Calculated properties

We ran GGA-PBEsol on substitutional sodium on the strontium site (3-fold site) in Sr7H12Cl2 in P-6, #174 (1 out of 14) (remark: doubtful) and found that its net spin magnetic moment per cell is 0.402 μ_B and its maximum local spin moment is 0.006 μ_B.

We ran r2SCAN+rVV10 on substitutional zinc on the aluminum site in β-AgAlO2 (1 out of 8) and found that its net spin magnetic moment per cell is 1 μ_B and its maximum local spin moment is 0.115 μ_B.